Calculated properties

formula	space group	system	theory	electron affinity [eV]
triclinic Sr2BiV3O11 (10-1) surface	P-1	O termination above O, O, SrO, SrVO, BiVO2 and V, from the bulk band edges	DFT-HSE06	3.5